First-principles data

hexagonal Al₄SiC₄, B_{Si}
functional: r²SCAN with HSE06 band edges
remark: further charges may be stable
number of unpaired electrons (q = 0): 1
number of unpaired electrons (q = -1): 0.00

orthorhombic Co₂Ni (space group Cmcm), (1 1 0) surface plane, terminated by CoNi over 2 Co
functional: DFT-r2SCAN
isotropic surface stress f (tensile positive): 1.8 N/m

A-type lanthana, (V_{O} + N_{O}) complex
functional: DFT-HSE06
remark: the host may rearrange around N_O(+2); a level of N_O–v_O may be missing
binding energy for (N_{O}-V_{O})⁺⁴ from N_{O}⁺² + V_{O}⁺² (positive = bound): -0.33 eV

HfZrO4 (space group Pc), La on Hf's site next to La on Zr's site, an ordered alloy
functional: DFT-HSE06
remark: the host may rearrange around La_Hf–La_Zr(+2); shallow levels aren't counted
highest stable charge state: 2 e

monoclinic calcium gallate, Pm_{Ca}, on the 4e position, fractional coordinates 0.46, 0.24, 0.15
functional: r²SCAN with HSE06 band edges
remark: 4f levels left out
(0/+1) charge transition level above the VBM: 4.83 eV
(0/+1) charge transition level below the CBM: 0.05 eV

rhombohedral calcium nitride bromide (Ca₂NBr) (space group R-3m), (10-14) surface plane, terminated by Ca over NBr
functional: DFT-r2SCAN
energy of filled surface states above the top of the valence band: 0.14 eV
isotropic surface stress f (tensile positive): 1.2 N/m

double perovskite Sr₂NdTaO₆, V_{Ta}
functional: DFT-HSE06
remark: 4f levels left out
(−5/−3) charge transition level above the VBM: 2.40 eV
(−5/−3) charge transition level below the CBM: 2.88 eV

IrSbP (space group P21/c), (100) surface, ending in Sb over Ir, from the bulk band edges
functional: DFT-HSE06
electron affinity χ: 3.7 eV